Formula, Space group, Case, Method, Remark, a [angstrom], avg. dopant–NN distance (8 neighbors) [angstrom], Change in average atomic volume [%]
AlMn₂V, "Fm3̄m, cubic", "Ni_Al, 12.5% Ni doping", r²SCAN, doubtful, 6.039, 2.573, -0.972